{"compound": "β-SrSi2", "space_group": "I41/amd", "method": "r2SCAN meta-GGA", "shear modulus [GPa]": 42, "Young's modulus [GPa]": 102}